We ran PBEsol on alpha-cristobalite SiO2 (P41212) (remark: doubtful: it includes the strain energy of another functional's geometry) and found that its structural energy difference relative to the I-42d form is 2.58 meV per atom.
We ran SevenNet-0+D3(BJ) (machine-learned potential) on AgGaS2 (R3m) and found that its structural energy difference relative to the I-42d form is 112.4 meV per atom.
We ran PET-OMat-S (machine-learned potential) on chalcopyrite CuGaS2 (Cc input geometry) and found that its structural energy difference relative to the I-42d form is 0.000 meV per atom.